Computed values

gas-phase abstraction TS connecting the reactants Si(OCH₃)₄ + NH₂ to the products Si(OCH₂)(OCH₃)₃ + NH₃, along the doublet reaction coordinate by ωB97X-D3(BJ) -> length of the C-H bond being cleaved 1.29 Å, breaking-bond C-H MBO 0.62, length of the forming N–H bond 1.32 Å, Mayer's bond order for the nascent nitrogen-hydrogen bond 0.48
reaction Ru(cymene)(chd)* → Ru(cyclo[CH2CHCHCHCHCH])(cymene)* + H* on Ru(10-15) precovered with 5.9 O per nm², 1.69 nm² cell, chd: 1,3-cyclohexadiene, cymene: p-cymene by rev-vdW-DF2 (remark: this method missed its lab check on clean surfaces' barriers; the barrier may be far too high, as the path may not begin at the reactant's lowest pose; the layer rearranges into a higher form than its reference, and a lower one may exist; the search may have missed a lower arrangement of the layer) -> ETS − E(gas-phase reactant) -2.56 eV
reactant-side complex in the gas-phase protolytic ligand exchange AlF₃ + CH₃C(O)OH → Al(CH₃C(O)O)F₂ + HF, in the singlet electronic state by ωB97X-D3(BJ) -> r(Al–F) of the scissile bond 1.71 Å, Mayer bond index of the Al-F bond that the reaction cleaves 0.86, r(H–O) of the scissile bond 1.01 Å, Mayer bond index of the H-O bond that the reaction cleaves 0.85, Al-O bond distance (bond that forms during the reaction) 1.87 Å, Mayer bond order of the new Al–O bond made by the reaction 0.64
the gas-phase oxygen transfer Rh(hfac)(CO) + N2O → RhO(hfac)(CO) + N2, hfac: hexafluoroacetylacetonate by r2SCAN-D4//ωB97X-D3(BJ) (remark: the same calculation in ωB97M-V missed its lab check on activation energies; a far lower saddle may exist) -> activation enthalpy at 298 K relative to the separated reactants on the triplet surface 81.2 kJ/mol
reaction C2H2* → 2 CH* on Si-terminated ZrSi2(021) (axes c < a < b) by r2SCAN+rVV10//rev-vdW-DF2 (remark: not checked against measurements) -> surface reaction energy ΔE, each adsorbate in its own cell -0.70 eV
Co substituting for Al at the coincidence interface of NiAl(110) with O-terminated α-quartz SiO2(0001), substituting for Al 1.4 Å from the interface plane, one solute atom per 1.74 nm², matched at 15:8 surface cells, rotated by 30°, SiO2 strained by 2.9% and 0.8% by r2SCAN (remark: not checked against measurements; an idealized interface, with no sites tried inside the SiO2; the partner has distorted) -> segregation energy E_seg (zero: solute substituting in bulk NiAl, negative: bound) -0.07 eV
near-interface H_i at the GaN(11̄00)/Si₃N₄ interface, 0.0 Å into GaN off interface 2, relaxed to 1 N bond(s) at charge +1 and to 1 Si bond(s) at charge -1 by HSE06 (remark: one site in one model; a metastable level; the defect moves or rebonds away from this site; the H stays a proton, with its electrons on the stack's own atoms; its depth differs with its charge; this method missed its lab check) -> ε(0/-1) − E_VBM, GaN 2.85 eV, E_CBM(GaN) − ε(0/-1) 0.36 eV, thermodynamic charge-state transition energy (0/-1) measured from the valence band top of amorphous Si₃N₄ 1.83 eV, conduction band minimum of amorphous Si₃N₄ minus the (0/-1) charge transition level 2.61 eV
baddeleyite (ZrO₂), C–Mg defect pair (C_O–Mg_Zr), charge +1, spin 1/2, on the O site with 3 Zr at a mean 2.09 Å, about C1 symmetry, nucleus: O with 4 Zr at 2.14 to 2.33 Å, 2.62 Å from the atom with the most spin by PBEsol on HSE06 geometries (remark: this charge is never the stable one) -> isotropic part of the ¹⁷O hyperfine tensor -7.90 MHz, ¹⁷O dipolar hyperfine coupling T (A∥ = a_iso + 2T) -1.86 MHz, ¹⁷O NQCC -0.91 MHz, atomic spin population (Voronoi partitioning) 0.017 electrons
planar-constrained hexagonal h-ZnO with 4.17% of the cations replaced by Li and 4.17% by Sc, zero stress, one Zn₄₄Li₂Sc₂O₄₈ special quasirandom structure (SQS) by r2SCAN+rVV10 -> effective coordination number (ECN) of O 4.4, mean bond distance of O to its bonded neighbours 2.025 Å
water-induced Si–O bond scission in aqueous Si(OH)₃-OSi(OSiH₃)₃ (a molecular model of SiO₂), microsolvated by 3 additional waters, in pure water, associative channel by ωB97M-V/C-PCM//B3LYP-D4 (remark: this method missed its lab check) -> Gibbs energy of activation at 25 °C taken as the largest increase from the reactants or any preceding minimum 85.4 kJ/mol, per-bond log10 TST rate (rate in s⁻¹) in water alone at T = 25 °C -2.2
bare TiO₂ anatase (101) surface, reacted XeF2 (split into Xe (with no bond to the surface) and 2 × F (on Ti)), adsorbate coverage of 0.86 per nm² by r2SCAN on r2SCAN+rVV10 geometries (remark: other products may be lower) -> adsorption-induced vacuum level shift ΔE_vac (relative to the surface without adsorbate) 0.73 eV
ScF₃(100) at its fivefold site, ligand transfer F* + Zn(CH3)2 → CH3* + ZnF(CH3), which hands CH3 to a top Sc atom (originally bonded to 5 F), in-plane supercell area: 1.62 nm2 by ωB97M-V//r2SCAN+rVV10 (remark: r2SCAN+rVV10 missed its lab check on barriers; no saddle was found; the product has a lower form) -> energy barrier from the adsorbed state 3.39 eV, overall energy barrier, desorption included (largest energy rise from any state to any later state) 3.39 eV
missing O atom near the interface of amorphous SiO₂ with amorphous InGaZnO₄, z = 2.2 Å into amorphous InGaZnO₄, with z = 0 at interface 2 by HISS (remark: one site in one model; one charge is only metastable; the glass itself may hold the carrier; includes a wider rearrangement of the stack; an unsure charge correction; a lower structure may be missing; the same calculation in HSE06 missed its lab check) -> thermodynamic charge-state transition energy (+2/+1) measured from the valence band top of amorphous InGaZnO₄ 3.95 eV
N(CH₃)₂ overlayer on the Al/Cu-terminated θ-CuAl₂(101) surface, periodic surface cell of 1.41 square nanometres by rev-vdW-DF2 (remark: not checked against measurements; the surface itself rearranges; may be far too high, as forms that rebuild the surface were set aside) -> average formation energy ΔE_form per adsorbed species at 6.4 adsorbates/nm², with gaseous CH₄, NH₃ and H₂ as references 1.78 eV
A-type La₂O₃, Fe replacing La, spin magnetic moments of 5 and 4 μB in charge states 0 and -1, respectively by HSE06 (remark: such values missed their lab check) -> E(q = 0, Req of q = -1) − E(q = 0, Req of q = 0) 1.80 eV, E(q = -1, Req of q = 0) − E(q = -1, Req of q = -1) 1.31 eV
bare β-Si3N4(0001), surface Si atom (bonded to 3 N, and to N of the adsorbate; 0.2 Å below the adsorbate-free surface's top heavy atom; Si-N 1.63 to 1.79 Å, Si-adsorbate N 1.86 Å) beside intact adsorbed SiH2(NEt2)2, coverage 0.67 per nm² by r2SCAN ΔSCF on r2SCAN+rVV10 geometries (remark: its lab check passed, but had no case like this; the surface is metastable, as it has a lower form; partly dissociated, with a bond stretched by over 18%; at best metastable, as a reacted form is lower) -> BE(Si 2p3/2) relative to E_vac of the surface prior to adsorption (single-line experimental calibration) 106.76 eV, Si 2p3/2 chemical shift referenced to the substrate's own Si 2p3/2 line -0.05 eV, Si 2p3/2 initial-state shift vs. the substrate line -0.02 eV, final-state contribution to the Si 2p3/2 core-level shift relative to the substrate peak -0.03 eV
a Si dangling bond (backed by two Si and one Ge) near the interface of HfO2/SiO2 on Si0.5Ge0.5(001) strained to Si, 0.5 Å into the Si0.5Ge0.5 from interface 1, the upper (001) face of Si0.5Ge0.5 against SiO2, total charge 0, reaction: Si-H → bare Si + H in a nearby bond by HISS + transition-state theory with a kT/h prefactor (remark: one path at one site in one model; the same calculation in HSE06 missed its lab check) -> log₁₀ of the forward reaction rate (s⁻¹) including zero-point energy at 125 °C -21.9, log₁₀ of the forward reaction rate (s⁻¹) including zero-point energy at 400 °C -7.4
HCOOH(ads) → HCOO(ads) + H(ads) on acetylacetonate-covered Rh(111) (1.3 ligands/nm²), 1.57 nm² cell, acac: acetylacetonate by harmonic transition-state theory on rev-vdW-DF2 (remark: this method missed its lab check on clean surfaces' barriers) -> log10 of the forward rate constant in s⁻¹ at 200 °C 10.4, log10 of the forward rate constant in s⁻¹ at 300 °C 11.0, log10 of the forward rate constant in s⁻¹ at 400 °C 11.4, log₁₀(k_−1/s⁻¹), reverse step, per site with θ = 1 for each reacting adsorbate, T = 300 °C 5.2
H-terminated diamond(110), neutral Ge atom on C's site, 1.07 nm² simulation cell by RPBE//r2SCAN+rVV10 (remark: r2SCAN+rVV10 missed its lab check) -> energy change on moving the solute from the fifth atomic layer to the top atomic layer (negative if favourable) -3.23 eV, segregation energy from the fifth to the second atomic layer (negative if favourable) -1.18 eV, ΔE_seg from the 5th to the 3rd atomic layer (negative favours segregation) -0.29 eV, energy of the substituent in layer 4 relative to layer 5 (negative if favourable) -0.06 eV
In-Ga-O in the amorphous phase (In:Ga at. ratio 1:5), O atom (bonded to 1 In and 2 Ga; 3.52 Å from the defect) at an O vacancy holding one H (charge +1; as H on metal; the missing O was bonded to 1 In and 2 Ga; nearest metals Ga at 1.7 Å, In at 2.1 Å, Ga at 2.3 Å, Ga at 3.2 Å and Ga at 3.4 Å) by r2SCAN (remark: not checked against measurements; a learned potential made the glass; without the cell's charged background, about 0.2 eV higher per unit of positive charge; with the core hole its sign may differ) -> initial-state O 1s core-level shift (CLS) from the mean O binding energy in the defect-free film 0.27 eV, defect-induced initial-state shift in the O 1s binding energy of the same atom 0.06 eV
LaAlO₃ glass, reaction La-O + HCl → La-Cl + H-O of one molecule with one La-O bond, one La–O bond (2.5 Å, chosen for a low saddle-point energy), La under attack 6-fold coordinated by O, leaving O shared by 1 Al and 3 La at 91°, 111° and 141° to the bond by rev-vdW-DF2 on r2SCAN+rVV10 geometries (remark: the same calculation in r2SCAN+rVV10 missed its lab check on reaction energies; a learned potential made the glass; other bonds change too; the search is unsure in glasses with a metal; the molecule falls apart with no barrier) -> energy of the product minus that of the free molecule plus the empty glass -0.86 eV
Cu-substituted ZnSe (F-43m, 3.12% Cu occupancy on the Zn site, 6.9×10²⁰ cm⁻³), neutral dopants arranged periodically, fixed undoped r2SCAN cell, without spin-orbit interaction by r2SCAN (remark: not checked against measurements; its carriers are neither clearly free nor bound; the valence band edge is ill-defined) -> computed mean energy of the minority-spin Cu d level in the gap (above the valence band edge) 0.060 eV, computed bottom of the minority-spin Cu d level in the gap (above the valence band edge) -0.31 eV, computed top of the minority-spin Cu d level in the gap (above the valence band edge) 0.230 eV, filling of the minority-spin Cu d level in the gap 73 %, share on Cu of the minority-spin Cu d level in the gap 43 %
ordered Hf₀.₅Zr₀.₅O₂ [#7], N replacing O, O site, CN = 2 Hf + 1 Zr, ⟨d⟩ = 2.11 Å, M = 1 μB (q = +2) and 0 μB (q = +1), metastable geometry for q = +2 by r2SCAN (remark: the host also self-traps holes; such energies were too low in their lab check) -> vertical photoionisation energy for hole release from charge state +2 2.16 eV
amorphous Ga-Zn oxide (Ga:Zn = 1:1), Ga atom (with a share of the trapped electrons; neighbours O at 1.85, 1.99 and 2.05 Å; nearest metal Zn at 2.36 Å; 2.46 Å from the defect) at interstitial H (charge -1; as a hydroxyl; nearest metals Ga at 2.5 Å, Ga at 2.6 Å, Zn at 2.6 Å, Zn at 2.9 Å and Zn at 3.4 Å) by r2SCAN ΔSCF (remark: not checked against measurements; a learned potential made the glass; metals trap two of the electrons; includes a lasting rearrangement of the glass; without the cell's charged background, about 0.2 eV higher per unit of positive charge) -> gallium 2p core-level binding energy minus its mean value in the film without defects -0.72 eV
In-Zn-O in the amorphous phase (In:Zn at. ratio 1:3), O atom (of a hydroxyl; neighbours Zn at 1.94 Å (which has 4 O), In at 2.06 Å (6 O); H at 0.999 Å; 1.0 Å from the defect) at interstitial H (charge +1; as a hydroxyl; nearest metals Zn at 2.3 Å, Zn at 2.5 Å, In at 2.6 Å, In at 2.9 Å and Zn at 2.9 Å) by r2SCAN (remark: such values missed their lab check; a learned potential made the glass; includes a lasting rearrangement of the glass) -> ¹⁷O NMR quadrupolar coupling parameter C_Q -5.11 MHz, EFG tensor asymmetry 0.85
amorphous indium gallium zinc oxide with an atomic ratio of In:Ga:Zn = 10:1:1, O atom (bonded to 4 In; 3.99 Å from the defect) at an O vacancy (charge +2; the missing O was bonded to 4 In; nearest metals In at 2.1 Å, In at 2.2 Å, In at 2.5 Å, In at 2.7 Å and In at 3.0 Å) by HSE06 on r2SCAN geometries (remark: such values missed their lab check; a learned potential made the glass; includes a lasting rearrangement of the glass) -> ¹⁷O NMR quadrupolar coupling parameter C_Q 3.30 MHz
ordered Ga₀.₅Al₀.₅Sb [#115], Ta replacing Ga, ordered alloy by HSE06 -> 0–0 transition energy for electron capture starting from charge state +1 0.89 eV, Franck–Condon relaxation energy on electron trapping by the +1 charge state 0.08 eV, emission peak energy for radiative electron capture in charge state +1 0.81 eV, full width at half maximum of the emission band at room temperature for electron capture at charge +1 0.15 eV
In-Ga-O in the amorphous phase (In:Ga at. ratio 2:1), nearest metal to an H on metal at an O vacancy holding two H (charge 0) by HSE06 ΔSCF on r2SCAN geometries (remark: not checked against measurements; a learned potential made the glass; some sites aren't minima in HSE06; some sites include a lasting rearrangement of the glass) -> average In 3d chemical shift at 7 indium sites from the mean indium binding energy in the defect-free film 0.03 eV, In 3d BE shift vs. the defect-free film's In mean (lowest of 7 In sites) -0.22 eV, In 3d core-level binding energy shift relative to the In average in the defect-free film (maximum over 7 sites where the atom is In) 0.43 eV, 1σ scatter in ΔEB(In 3d) over 7 sites where the atom is In 0.24 eV, ΔEB(In 3d) averaged over the 3 sites with a first coordination shell of 4 O and 1 H, measured from the mean In value in the film without defects -0.13 eV, ΔEB(In 3d) averaged over the 4 sites with a first coordination shell of 5 O and 1 H, measured from the mean In value in the film without defects 0.15 eV
Si₀.₅Ge₀.₅(100) dimer row with OH on Si and H on Ge in every dimer, alternating side to side, band of the Si-O stretch of OH bonded to Si (mixed with the bend of OH bonded to Si; motion of the slab's own bonds; the lower in wavenumber of 2 such; 2 modes per cell) at the reacting site before the step O-H* + Hf(NMe2)4 → O-Hf(NMe2)3* + HNMe2, slab model with a cell area of 1.2 nm² by r2SCAN+rVV10 (remark: one random arrangement of the alloy) -> intensity-weighted ⟨ν̃_harm⟩ 804 cm-1
B1-MgO/B1-ZnO (001) superlattice, period of 2 + 2 cation planes, relaxed to zero stress by LDA (remark: not checked against measurements) -> ΔE vs. 0.5 rocksalt MgO + 0.5 wurtzite ZnO 103.0 meV per formula unit
Cu(110) with one Cu atom 2.5 Å below the surface replaced by H, H against the vacancy wall, formation of the vacancy counted by r2SCAN+rVV10 on rescaled rev-vdW-DF2 geometries (remark: the same calculation in rev-vdW-DF2 missed its lab check on pure metals) -> H-for-Cu substitution energy vs. ½ H₂(g) and bulk Cu 1.23 eV, segregation energy ΔE_seg referenced to a like site 3.7 Å beneath the surface (negative values favour this site) -0.11 eV
a single H adatom on monolayer 1T-HfSe2 by rev-vdW-DF2 (remark: not checked against measurements) -> ΔE_ads from the free atom (negative = exothermic) -1.361 eV